Relaxed structures from a DFT study of Zn on Ga's site at the Ga core of the 90° Shockley partial in GaSb (F-43m)

They can include metastable forms and reference structures, such as a clean host or a free molecule. Learned potentials proposed many of the starting structures, and made any amorphous part.

The defect in the dipole's cell (Ga287Sb288Zn, charge +1), relaxed in r2SCAN:
576
Lattice="21.2393 -21.3152 0.0118 23.7565 21.3152 -0.032 0 0 17.3492" pbc="T T T"
Sb 22.114 -18.205 0.011
Ga 24.592 -17.306 0.011
Sb 16.969 -14.635 0.01
Sb 24.479 -14.65 0.007
Ga 19.478 -13.746 0.012
Ga 26.946 -13.716 0.001
Sb 11.882 -11.084 0.021
Sb 19.44 -11.084 0.009
Sb 26.913 -11.075 -0.001
Ga 21.949 -10.204 0.005
Sb 29.424 -7.569 -0.006
Sb 21.982 -7.544 0.006
Ga 24.489 -6.656 0.002
Ga 31.916 -6.708 0.015
Ga 9.312 -6.569 0.019
Ga 16.979 -6.639 0.001
Sb 31.964 -4.056 0.014
Sb 17.099 -3.977 -0.003
Sb 24.61 -3.994 0.001
Sb 9.259 -3.898 0.026
Ga 4.148 -3.101 0.018
Ga 19.647 -3.111 0.001
Ga 27.12 -3.099 -0.007
Sb 20.005 -0.462 -0.001
Ga 1.227 0.453 0.03
Sb 22.856 3.104 -0.006
Sb 38.346 3.064 0.003
Sb 15.518 3.206 -0.001
Ga 17.992 4.045 -0.002
Ga 25.38 4.012 -0.007
Ga 40.842 4.021 -0.012
Sb 33.098 6.611 0.022
Sb 18.067 6.68 0.004
Sb 25.503 6.671 -0.004
Ga 35.627 7.535 -0.006
Ga 20.551 7.561 -0.005
Ga 28.025 7.553 0
Sb 13.121 10.173 -0.016
Sb 20.575 10.209 0
Sb 28.068 10.22 -0.002
Ga 15.608 11.037 0.023
Ga 23.063 11.109 -0.009
Ga 30.586 11.11 0.011
Sb 23.024 13.766 -0.011
Sb 30.568 13.784 -0.003
Ga 18.054 14.569 -0.017
Ga 25.519 14.659 -0.012
Sb 25.405 17.319 -0.019
Ga 20.4 18.181 -0.019
Sb 3.769 -0.443 0.093
Ga 8.604 0.464 0.073
Ga 33.072 3.916 0.067
Sb 15.582 13.675 0.065
Ga 34.463 -3.263 0.186
Ga 14.931 0.639 0.313
Sb 34.984 -0.683 0.694
Ga 12.623 0.63 1.321
Sb 37.623 -0.66 1.917
Sb 13.232 -3.853 1.987
Sb 11.866 3.137 2.028
Sb 30.624 -11.105 2.146
Ga 13.193 -6.525 2.115
Sb 31.102 -0.5 2.118
Sb 23.726 -0.443 2.147
Ga 26.277 0.46 2.089
Ga 42.509 0.473 2.137
Sb 26.637 3.108 2.149
Ga 7.024 4.061 2.124
Ga 14.287 4.12 2.132
Ga 9.414 7.58 2.102
Sb 21.648 17.289 2.149
Ga 24.119 18.194 2.147
Sb 18.382 -18.191 2.177
Ga 20.872 -17.291 2.18
Sb 20.745 -14.639 2.176
Sb 28.179 -14.616 2.153
Ga 15.654 -13.788 2.178
Ga 23.238 -13.754 2.173
Sb 15.649 -11.1 2.17
Sb 23.195 -11.098 2.17
Ga 33.124 -10.295 2.16
Ga 18.173 -10.204 2.18
Ga 25.684 -10.203 2.172
Ga 10.625 -10.142 2.192
Sb 33.112 -7.667 2.164
Sb 25.712 -7.551 2.169
Sb 18.211 -7.531 2.185
Sb 10.647 -7.444 2.175
Ga 20.738 -6.657 2.177
Ga 28.206 -6.677 2.161
Sb 5.45 -3.96 2.199
Sb 20.866 -3.993 2.181
Sb 28.302 -4.019 2.161
Ga 38.002 -3.275 2.166
Ga 30.795 -3.159 2.185
Ga 15.835 -3.075 2.16
Ga 23.391 -3.094 2.166
Ga 7.968 -3.031 2.206
Sb 16.393 -0.448 2.236
Ga 18.884 0.442 2.195
Ga 5.08 0.459 2.246
Sb 4.587 3.103 2.17
Sb 19.149 3.098 2.169
Ga 36.931 3.865 2.165
Ga 21.645 3.998 2.166
Ga 29.207 3.971 2.158
Sb 29.297 6.647 2.161
Sb 36.882 6.575 2.155
Sb 14.346 6.737 2.168
Sb 21.764 6.656 2.165
Ga 16.844 7.546 2.173
Ga 31.841 7.514 2.203
Ga 24.263 7.562 2.164
Sb 16.85 10.182 2.188
Sb 24.306 10.223 2.164
Sb 31.872 10.211 2.177
Ga 19.33 11.08 2.169
Ga 26.812 11.118 2.163
Sb 19.289 13.729 2.167
Sb 26.79 13.784 2.16
Ga 21.765 14.634 2.159
Ga 29.301 14.688 2.165
Sb 23.772 20.854 2.155
Ga 35.587 -6.82 2.273
Sb 34.286 3.012 2.289
Sb 35.558 -4.188 2.373
Sb 7.666 -0.36 2.399
Ga 33.547 0.445 2.61
Sb 12.674 -0.389 3.866
Ga 12.101 -3.005 4.214
Sb 41.223 -0.464 4.243
Ga 29.87 0.447 4.238
Ga 38.649 0.454 4.198
Ga 10.672 4.097 4.224
Sb 22.12 -18.202 4.348
Ga 24.596 -17.303 4.35
Sb 24.473 -14.653 4.343
Sb 16.965 -14.647 4.342
Ga 19.476 -13.758 4.343
Ga 26.951 -13.766 4.338
Sb 19.444 -11.097 4.341
Sb 26.901 -11.12 4.335
Ga 29.385 -10.258 4.32
Ga 14.396 -10.158 4.334
Ga 21.951 -10.214 4.34
Sb 21.988 -7.555 4.338
Sb 29.38 -7.624 4.328
Sb 14.419 -7.47 4.31
Ga 31.88 -6.855 4.332
Ga 24.488 -6.656 4.335
Sb 31.88 -4.237 4.329
Sb 24.609 -3.999 4.33
Ga 27.113 -3.109 4.326
Sb 3.753 -0.456 4.35
Sb 27.382 -0.453 4.299
Ga 1.244 0.461 4.327
Sb 15.442 3.097 4.28
Sb 22.869 3.105 4.33
Sb 38.315 3.099 4.318
Sb 8.198 3.222 4.321
Ga 17.928 3.98 4.332
Ga 25.395 4.007 4.32
Ga 40.838 4.008 4.305
Sb 18.037 6.635 4.341
Sb 10.65 6.729 4.258
Sb 25.517 6.673 4.326
Ga 20.527 7.53 4.332
Ga 35.627 7.516 4.334
Ga 13.127 7.586 4.335
Ga 28.039 7.565 4.325
Sb 13.116 10.212 4.339
Sb 20.562 10.183 4.332
Sb 28.09 10.239 4.327
Ga 23.049 11.093 4.332
Ga 30.613 11.151 4.336
Sb 23.012 13.751 4.329
Sb 30.625 13.84 4.327
Ga 18.053 14.592 4.345
Ga 25.505 14.643 4.325
Sb 25.381 17.301 4.319
Ga 20.406 18.199 4.313
Sb 11.882 -11.098 4.352
Ga 16.962 -6.61 4.357
Ga 9.395 -6.491 4.351
Sb 39.214 -4.075 4.36
Sb 17.062 -3.937 4.365
Sb 9.417 -3.779 4.35
Ga 4.113 -3.116 4.352
Ga 19.627 -3.089 4.351
Sb 19.983 -0.439 4.414
Ga 15.152 0.425 4.387
Ga 22.533 0.454 4.353
Sb 30.435 3.064 4.354
Sb 33.091 6.599 4.404
Ga 15.618 11.024 4.365
Sb 15.601 13.653 4.404
Ga 34.289 -3.291 4.539
Ga 33.055 3.902 4.463
Ga 8.778 0.651 4.668
Sb 33.8 -0.697 5.064
Ga 11.066 0.635 5.679
Sb 31.148 -0.673 6.259
Sb 37.664 -0.505 6.431
Ga 42.488 0.458 6.416
Sb 11.822 3.126 6.371
Ga 9.422 7.569 6.445
Sb 18.354 -18.203 6.511
Ga 20.852 -17.306 6.516
Sb 20.733 -14.65 6.516
Sb 28.18 -14.613 6.521
Ga 23.228 -13.767 6.514
Ga 15.701 -13.741 6.512
Sb 15.674 -11.072 6.498
Sb 23.185 -11.11 6.511
Sb 30.628 -11.107 6.487
Ga 33.116 -10.261 6.52
Ga 10.625 -10.161 6.522
Ga 18.195 -10.196 6.51
Ga 25.674 -10.219 6.502
Sb 25.695 -7.57 6.504
Sb 33.108 -7.633 6.528
Sb 10.637 -7.465 6.521
Sb 18.234 -7.535 6.506
Ga 20.755 -6.657 6.507
Ga 28.189 -6.715 6.5
Ga 13.175 -6.554 6.495
Sb 28.254 -4.071 6.501
Sb 5.431 -3.996 6.51
Sb 20.885 -3.999 6.503
Sb 13.221 -3.86 6.484
Ga 30.742 -3.275 6.477
Ga 37.959 -3.171 6.507
Ga 7.934 -3.052 6.501
Ga 23.408 -3.099 6.503
Sb 23.748 -0.451 6.511
Ga 26.256 0.478 6.49
Sb 4.588 3.117 6.508
Sb 19.128 3.088 6.505
Sb 26.618 3.122 6.5
Ga 14.306 3.996 6.464
Ga 21.637 3.986 6.495
Ga 29.168 4.007 6.493
Ga 37.036 3.993 6.525
Ga 7.038 4.066 6.516
Sb 14.33 6.647 6.484
Sb 21.758 6.648 6.5
Sb 29.281 6.672 6.503
Sb 36.947 6.662 6.501
Ga 16.817 7.519 6.509
Ga 24.261 7.547 6.495
Ga 31.818 7.55 6.54
Sb 16.842 10.162 6.53
Sb 24.303 10.209 6.498
Sb 31.861 10.231 6.514
Ga 19.326 11.055 6.501
Ga 26.809 11.099 6.496
Sb 19.298 13.701 6.498
Sb 26.779 13.763 6.492
Ga 21.763 14.642 6.495
Ga 29.287 14.657 6.49
Sb 21.652 17.302 6.487
Ga 24.125 18.206 6.487
Sb 23.795 20.869 6.462
Ga 35.595 -6.808 6.578
Sb 35.564 -4.176 6.647
Ga 15.817 -3.017 6.553
Sb 7.335 -0.434 6.607
Ga 18.675 0.447 6.578
Ga 4.855 0.456 6.553
Sb 34.517 3.063 6.633
Sb 16.074 -0.355 6.73
Ga 35.237 0.49 6.943
Sb 11.063 -0.413 8.199
Ga 30.135 0.451 8.541
Sb 14.446 -7.511 8.644
Ga 11.726 -3.008 8.554
Sb 27.55 -0.456 8.591
Sb 41.383 -0.467 8.624
Ga 38.9 0.437 8.551
Sb 30.472 3.094 8.634
Ga 10.686 4.078 8.554
Sb 10.644 6.707 8.611
Ga 13.131 7.546 8.649
Sb 22.114 -18.205 8.686
Ga 24.591 -17.307 8.685
Sb 24.481 -14.651 8.682
Sb 16.97 -14.638 8.685
Ga 19.478 -13.749 8.687
Ga 26.947 -13.717 8.675
Sb 11.881 -11.09 8.696
Sb 19.443 -11.088 8.684
Sb 26.914 -11.076 8.673
Ga 14.405 -10.19 8.67
Ga 21.951 -10.205 8.68
Ga 29.408 -10.215 8.657
Sb 29.425 -7.569 8.67
Sb 21.987 -7.545 8.681
Ga 24.492 -6.655 8.676
Ga 31.917 -6.708 8.689
Ga 9.313 -6.617 8.692
Ga 16.985 -6.646 8.676
Sb 31.964 -4.056 8.689
Sb 39.204 -4.103 8.652
Sb 17.11 -3.984 8.671
Sb 24.615 -3.994 8.675
Sb 9.218 -3.949 8.694
Ga 4.151 -3.103 8.693
Ga 19.659 -3.11 8.675
Ga 27.123 -3.099 8.667
Sb 20.008 -0.461 8.674
Ga 8.594 0.431 8.748
Ga 1.226 0.452 8.704
Ga 22.521 0.457 8.656
Sb 8.261 3.11 8.656
Sb 22.857 3.105 8.669
Sb 38.345 3.064 8.678
Sb 15.52 3.225 8.674
Ga 33.072 3.915 8.742
Ga 25.38 4.012 8.668
Ga 40.841 4.018 8.663
Ga 17.997 4.051 8.673
Sb 33.097 6.609 8.697
Sb 18.068 6.685 8.678
Sb 25.502 6.67 8.671
Ga 35.626 7.53 8.668
Ga 20.552 7.563 8.67
Ga 28.024 7.551 8.675
Sb 13.123 10.175 8.657
Sb 20.576 10.211 8.675
Sb 28.066 10.217 8.672
Ga 15.608 11.039 8.698
Ga 23.063 11.109 8.666
Ga 30.584 11.104 8.686
Sb 15.582 13.677 8.739
Sb 23.024 13.766 8.663
Sb 30.56 13.776 8.671
Ga 18.054 14.57 8.658
Ga 25.518 14.658 8.662
Sb 25.408 17.317 8.655
Ga 20.399 18.182 8.656
Sb 3.767 -0.446 8.767
Ga 34.463 -3.263 8.861
Ga 14.951 0.662 9.002
Sb 34.984 -0.682 9.369
Ga 12.66 0.653 10.008
Sb 37.623 -0.659 10.591
Sb 13.232 -3.852 10.68
Sb 11.877 3.146 10.697
Sb 28.181 -14.62 10.825
Ga 23.238 -13.753 10.846
Sb 15.651 -11.106 10.845
Sb 23.197 -11.098 10.845
Sb 30.625 -11.106 10.821
Ga 33.125 -10.294 10.834
Ga 25.685 -10.202 10.845
Sb 33.112 -7.667 10.838
Sb 25.713 -7.55 10.844
Ga 28.207 -6.676 10.836
Ga 13.179 -6.545 10.777
Sb 28.302 -4.019 10.837
Ga 38.001 -3.275 10.84
Ga 15.862 -3.051 10.819
Ga 23.397 -3.094 10.839
Sb 31.102 -0.5 10.793
Sb 23.729 -0.443 10.821
Ga 26.278 0.461 10.764
Ga 42.51 0.473 10.812
Sb 4.589 3.102 10.842
Sb 19.152 3.101 10.844
Sb 26.637 3.108 10.824
Ga 36.931 3.865 10.84
Ga 21.647 4 10.84
Ga 29.207 3.971 10.833
Ga 7.027 4.057 10.792
Ga 14.292 4.134 10.809
Sb 29.297 6.646 10.836
Sb 36.881 6.574 10.831
Sb 14.35 6.747 10.843
Sb 21.765 6.657 10.839
Ga 9.415 7.578 10.777
Ga 16.847 7.553 10.848
Ga 24.263 7.563 10.839
Sb 24.306 10.223 10.838
Ga 19.331 11.083 10.844
Ga 26.812 11.118 10.839
Sb 19.29 13.731 10.842
Sb 26.79 13.782 10.835
Ga 21.765 14.635 10.833
Ga 29.3 14.684 10.844
Sb 21.649 17.289 10.822
Ga 24.119 18.195 10.82
Sb 23.773 20.854 10.83
Sb 18.382 -18.192 10.852
Ga 20.872 -17.291 10.854
Sb 20.745 -14.639 10.851
Ga 15.655 -13.793 10.853
Ga 10.625 -10.154 10.87
Ga 18.175 -10.208 10.854
Sb 10.638 -7.456 10.86
Sb 18.216 -7.536 10.859
Ga 35.587 -6.819 10.947
Ga 20.742 -6.659 10.85
Sb 5.458 -3.964 10.871
Sb 20.874 -3.995 10.854
Ga 30.796 -3.159 10.861
Ga 7.974 -3.03 10.913
Sb 16.406 -0.432 10.917
Ga 18.898 0.445 10.875
Ga 5.076 0.458 10.918
Ga 31.84 7.512 10.879
Sb 16.853 10.187 10.862
Sb 31.87 10.208 10.854
Sb 35.558 -4.188 11.048
Sb 34.286 3.011 10.964
Sb 7.664 -0.365 11.08
Ga 33.547 0.445 11.285
Sb 12.656 -0.374 12.548
Ga 12.101 -2.992 12.919
Sb 41.224 -0.465 12.917
Ga 29.87 0.447 12.914
Ga 38.649 0.454 12.873
Ga 10.672 4.087 12.899
Sb 10.652 6.723 12.934
Sb 22.12 -18.201 13.022
Ga 24.596 -17.301 13.02
Sb 24.473 -14.653 13.015
Sb 16.965 -14.648 13.017
Ga 19.476 -13.758 13.017
Ga 26.952 -13.765 13.008
Sb 11.882 -11.097 13.032
Sb 19.444 -11.097 13.017
Sb 26.901 -11.12 13.009
Ga 29.385 -10.259 12.994
Ga 14.396 -10.155 13.002
Ga 21.951 -10.214 13.014
Sb 21.988 -7.555 13.013
Sb 29.38 -7.624 13.003
Sb 14.417 -7.465 12.98
Ga 31.88 -6.855 13.007
Ga 24.488 -6.656 13.009
Ga 16.962 -6.609 13.023
Ga 9.396 -6.49 13.041
Sb 31.88 -4.237 13.004
Sb 39.214 -4.075 13.034
Sb 24.609 -3.999 13.006
Sb 17.065 -3.938 13.031
Sb 9.418 -3.778 13.048
Ga 4.116 -3.117 13.027
Ga 19.63 -3.089 13.017
Ga 27.112 -3.109 13.002
Sb 3.754 -0.457 13.024
Sb 27.382 -0.453 12.974
Ga 1.246 0.462 13.001
Ga 22.538 0.454 13.029
Sb 15.444 3.098 12.954
Sb 22.87 3.105 13.005
Sb 30.435 3.065 13.029
Sb 38.315 3.098 12.993
Sb 8.194 3.219 12.992
Ga 17.93 3.981 13.007
Ga 25.395 4.008 12.995
Ga 40.839 4.008 12.981
Sb 18.039 6.636 13.015
Sb 25.517 6.673 13.001
Ga 20.528 7.531 13.007
Ga 35.627 7.517 13.01
Ga 13.127 7.586 13.011
Ga 28.04 7.566 13
Sb 13.115 10.212 13.014
Sb 20.562 10.184 13.006
Sb 28.091 10.24 13.002
Ga 15.618 11.024 13.039
Ga 23.049 11.093 13.007
Ga 30.614 11.152 13.013
Sb 23.013 13.751 13.003
Sb 30.626 13.841 13.006
Ga 18.053 14.591 13.02
Ga 25.506 14.644 13
Sb 25.383 17.301 12.99
Ga 20.407 18.199 12.986
Sb 19.99 -0.44 13.092
Ga 15.143 0.426 13.065
Ga 33.055 3.903 13.139
Sb 33.091 6.6 13.079
Sb 15.601 13.653 13.078
Ga 34.289 -3.292 13.215
Ga 8.771 0.648 13.347
Sb 33.8 -0.697 13.739
Ga 11.05 0.633 14.384
Sb 31.148 -0.673 14.934
Sb 11.831 3.126 15.049
Sb 37.663 -0.506 15.105
Ga 42.488 0.458 15.091
Ga 14.313 3.997 15.141
Ga 9.422 7.567 15.118
Sb 23.796 20.87 15.136
Sb 18.355 -18.203 15.187
Ga 20.853 -17.305 15.19
Sb 20.733 -14.649 15.191
Sb 28.177 -14.608 15.193
Ga 23.229 -13.766 15.188
Ga 15.701 -13.736 15.185
Sb 15.671 -11.066 15.171
Sb 23.184 -11.11 15.186
Sb 30.627 -11.109 15.161
Ga 33.116 -10.262 15.195
Ga 18.192 -10.192 15.183
Ga 25.673 -10.219 15.175
Ga 10.626 -10.147 15.2
Sb 25.694 -7.57 15.179
Sb 33.108 -7.633 15.203
Sb 18.229 -7.53 15.179
Sb 10.646 -7.449 15.207
Ga 20.751 -6.656 15.18
Ga 28.187 -6.715 15.174
Ga 13.185 -6.52 15.158
Sb 28.252 -4.07 15.177
Sb 5.427 -3.991 15.185
Sb 20.879 -3.997 15.177
Sb 13.225 -3.84 15.176
Ga 30.741 -3.275 15.153
Ga 37.96 -3.172 15.182
Ga 7.933 -3.057 15.212
Ga 23.403 -3.1 15.177
Ga 15.803 -3.036 15.21
Sb 23.749 -0.451 15.187
Ga 4.856 0.461 15.226
Ga 26.257 0.478 15.166
Sb 4.585 3.12 15.18
Sb 19.127 3.086 15.179
Sb 26.618 3.122 15.175
Ga 21.637 3.986 15.17
Ga 29.168 4.008 15.168
Ga 37.036 3.994 15.2
Ga 7.035 4.073 15.185
Sb 14.331 6.648 15.159
Sb 21.759 6.648 15.175
Sb 29.283 6.674 15.178
Sb 36.948 6.663 15.177
Ga 16.819 7.519 15.184
Ga 24.262 7.547 15.17
Ga 31.819 7.553 15.215
Sb 16.843 10.161 15.205
Sb 24.303 10.21 15.172
Sb 31.865 10.236 15.19
Ga 19.327 11.055 15.176
Ga 26.81 11.1 15.171
Sb 19.298 13.701 15.172
Sb 26.78 13.765 15.167
Ga 21.764 14.642 15.169
Ga 29.288 14.661 15.169
Sb 21.653 17.302 15.16
Ga 24.127 18.207 15.16
Ga 35.595 -6.809 15.253
Sb 35.565 -4.177 15.322
Sb 7.332 -0.433 15.292
Ga 18.671 0.444 15.251
Sb 34.517 3.064 15.308
Sb 16.074 -0.371 15.398
Ga 35.237 0.49 15.618
Sb 11.023 -0.45 16.873
Zn 11.771 -3.02 17.236
Ga 38.9 0.436 17.225
Ga 30.135 0.452 17.216
Ga 10.693 4.074 17.23
Ga 14.405 -10.177 17.343
Ga 29.407 -10.215 17.33
Sb 14.44 -7.499 17.317
Sb 39.204 -4.104 17.326
Sb 27.55 -0.457 17.266
Sb 41.383 -0.467 17.298
Ga 22.517 0.457 17.331
Sb 8.254 3.132 17.33
Sb 30.472 3.095 17.309
Sb 10.641 6.706 17.285
Ga 13.131 7.542 17.324
